First-principles data

| crystal | space group | system | method | result |
|---|---|---|---|---|
| Ge₅SiN₈ | Pm | carbon substitutional on nitrogen (C_N) (site 2 of 8), 1-in-16 replacement | revPBE+D3(BJ) | M_tot per cell 1 μ_B; largest local magnetic moment (spin contribution) 0.582 μ_B |
| InAl₃As₄ | Cm | (010) facet, 8.2 Å thick film | DFT-PBEsol | valence band maximum below the vacuum level 5.41 eV |